compound, space group, system, theory, remark, formation energy per atom [eV/atom], experimental value
SrB2C2, P4/mbm, -, r2SCAN+D3(BJ)-ATM+SOC, doubtful: it includes the strain energy of another functional's geometry, -0.41, -
Bi2Rh2Y, Pmmn, -, PET-MAD-S 1.6 (machine-learned potential), -, -0.52, -
AlInPSb, R3m, -, r2SCAN+rVV10, -, -0.26, -
Mg2AuAg, Fm-3m, -, r2SCAN+D3(BJ)-ATM+SOC, -, -0.44, -
HfNbN2, Pbcm, -, MACE-MPA-0 (machine-learned potential), -, -1.45, -
Na3Ba3AsSb2, P-62m, -, MS0, -, -0.94, -
Mn4NbTi3, Pmmm, -, PET-OMat-S (machine-learned potential), -, -0.26, -
GaNi3Y4, Pmm2, -, hybrid DFT (HSE06), doubtful: it includes the strain energy of another functional's geometry, -0.47, -
Au7Pd2Ca3, C2/m, -, r2SCAN+SOC, doubtful: it includes the strain energy of another functional's geometry, -0.62, -
Cu2Pd5Sb, I4/mmm, -, hybrid DFT (HSE06), doubtful: it includes the strain energy of another functional's geometry, -0.41, -
LaPt2Ge, Pnma, -, DFT (PBEsol), -, -0.99, -
Ag2Pt3, I4/mmm, -, r2SCAN+D3(BJ)+SOC, doubtful: it includes the strain energy of another functional's geometry, 0.01, -
Al3AgSc3Ge2, P-62m, -, DFT-LDA, doubtful: it includes the strain energy of another functional's geometry, -0.64, -
Ni3S2, R32, -, r2SCAN+rVV10, doubtful: it includes the strain energy of another functional's geometry, -0.50, "formation enthalpy = -216.3 kJ/mol (hexagonal, 298 K)"
Pt4Ni4Ru4Ti3Ta, Immm, -, MACE-MPA-0 (machine-learned potential), -, -0.55, -
MoWNi4Si6, Pm, -, WC, doubtful: it includes the strain energy of another functional's geometry, -0.49, -
Nb3Te, Pm-3n, -, vdW-DF3-opt2, -, -0.18, -
AgRaSF, P4/nmm, -, revTPSS, doubtful: it includes the strain energy of another functional's geometry, -1.97, -
ZnHgMg2S4, I-42m, -, DFT (PBEsol), -, -0.95, -
CdZnK6H10, I-42m, -, PET-OMAD-S (machine-learned potential), -, -0.22, -
Cs2ThI6, P-3m1, -, r2SCAN+D4, -, -1.87, -
BSe, R3m, "nanosheet, 1 monolayer", MACE-MPA-0+D3(BJ) (machine-learned potential), -, -0.16, -
Al6GaInP4As4, Imm2, -, MS-PBEl, -, -0.53, -
CrTi4Ge3, I4/mcm, -, DFT (r2SCAN), -, -0.60, -
Mg4Ba4Si3Ge, Pm, -, DFT (PBEsol), -, -0.41, -
Sn6Si3Ge, Imm2, -, DFT (r2SCAN), -, 0.14, -
Fe2Ti2Zr2As3, Amm2, -, DFT (r2SCAN), -, -0.71, -
Ni6Fe6CoMn3, I4mm, -, hybrid DFT (HSE06), doubtful: it includes the strain energy of another functional's geometry, -0.09, -
NbK3O2S2, Fmm2, -, DFT (PBEsol), -, -1.77, -
Ti4CP2N, P-3m1, -, DFT-LDA, doubtful: it includes the strain energy of another functional's geometry, -1.50, -
Y4ZnAl3, P4/mmm, -, MACE-MPA-0 (machine-learned potential), -, -0.41, -
K4AsP3H4, P1, -, DFT (PBEsol), -, -0.29, -